First-principles data

| Compound | Space group | System | Theory | Remark | Result | experimental value |
|---|---|---|---|---|---|---|
| nickel zinc nitride (Ni<sub>3</sub>ZnN) | Pm-3m | - | revPBE | - | density of states within about 0.2 eV of the Fermi level 0.699 states/eV per atom | - |
| MoSn2S6 | C2/m | -1.2% biaxial strain in the (001) plane | rev-vdW-DF2 | - | density of states within about 0.2 eV of the Fermi level 0.432 states/eV per atom; spin polarisation near the Fermi level 33.88 %; largest spin moment on one atom 0.492 μB; energy relative to the unstrained cell 2.033 meV/atom; mean in-plane stress, positive in tension -1.180 GPa | - |
| titanium cadmium tin carbide (Ti<sub>4</sub>CdSnC<sub>2</sub>) | P-6m2 | at the lattice parameters of Zr<sub>4</sub>CdSnC<sub>2</sub> | TPSS | - | density of states within about 0.2 eV of the Fermi level 0.614 states/eV per atom | - |
| neodymium palladium oxide (Nd<sub>2</sub>PdO<sub>4</sub>) | I4/mmm | - | AM05+U | doubtful | density of states within about 0.2 eV of the Fermi level 0.271 states/eV per atom; spin polarisation near the Fermi level 6.40 % | - |
| Fe<sub>2</sub>CoNi intermetallic | Pmmm | - | PBEsol | - | density of states within about 0.2 eV of the Fermi level 1.080 states/eV per atom; mean Fermi velocity 2.807 10⁵ m/s; spin polarisation near the Fermi level -35.94 %; largest spin moment on one atom 2.450 μB | - |
| TaGeSi | P3<sub>2</sub>12 | - | PBEsol | - | density of states within about 0.2 eV of the Fermi level 0.383 states/eV per atom | - |
| Ti<sub>2</sub>W<sub>5</sub> intermetallic | Fmmm | under uniaxial strain of -0.75% in the [001] direction | PBEsol | - | density of states within about 0.2 eV of the Fermi level 0.881 states/eV per atom; energy relative to the unstrained cell 0.792 meV/atom; uniaxial stress, positive in tension -2.017 GPa | - |
| Al | Fm-3m | - | r2SCAN | - | density of states within about 0.2 eV of the Fermi level 0.349 states/eV per atom; mean Fermi velocity 15.43 10⁵ m/s; shear modulus (Hill average) 44.89 GPa; Young's modulus (Hill average) 115.8 GPa; elastic constant C11 143.8 GPa; elastic constant C12 65.94 GPa | shear modulus = 27 GPa (291 K), Young's modulus = 70 GPa (fcc), C11 = 108 GPa (fcc, single crystal, 298 K), C12 = 62 GPa (fcc, single crystal, 298 K) |
| NbTiSiGe | Pm | at the lattice parameters of ZrTiSiGe | PBE | - | density of states within about 0.2 eV of the Fermi level 0.610 states/eV per atom | - |
| half-Heusler MgCuSn | - | - | PW91 | - | density of states within about 0.2 eV of the Fermi level 0.354 states/eV per atom; mean Fermi velocity 9.684 10⁵ m/s | - |
| PtCu<sub>3</sub>Al<sub>4</sub> intermetallic | P4/mmm | (001) plane strained biaxially by +3% | PBEsol | - | density of states within about 0.2 eV of the Fermi level 0.271 states/eV per atom; mean in-plane stress, positive in tension 3.027 GPa | - |
| Ag<sub>3</sub>CuNi<sub>2</sub>Sn<sub>2</sub> intermetallic | P-4m2 | +1.6% strain along [100], no Poisson relaxation | PBE | - | density of states within about 0.2 eV of the Fermi level 0.461 states/eV per atom; energy relative to the unstrained cell 2.057 meV/atom; uniaxial stress, positive in tension 2.362 GPa | - |
| hafnium scandium nitride (HfSc<sub>3</sub>N<sub>4</sub>) | Pm-3m | +3% strain along [001], no Poisson relaxation | RPBE | - | density of states within about 0.2 eV of the Fermi level 0.155 states/eV per atom; energy relative to the unstrained cell 11.34 meV/atom; uniaxial stress, positive in tension 10.08 GPa | - |
| Ge<sub>2</sub>Ga<sub>2</sub>Te<sub>5</sub> | P-3m1 | - | PBE | - | density of states within about 0.2 eV of the Fermi level 0.366 states/eV per atom | - |
| Pt<sub>3</sub>Au intermetallic | Pm-3m | - | r2SCAN | - | density of states within about 0.2 eV of the Fermi level 0.969 states/eV per atom; mean Fermi velocity 4.254 10⁵ m/s; shear modulus (Hill average) 53.00 GPa; Young's modulus (Hill average) 147.8 GPa; elastic constant C11 282.6 GPa; elastic constant C12 210.6 GPa | - |
| yttrium nickel carbide (YNiC<sub>2</sub>) | Amm2 | - | r2SCAN | - | density of states within about 0.2 eV of the Fermi level 0.274 states/eV per atom; mean Fermi velocity 3.983 10⁵ m/s | - |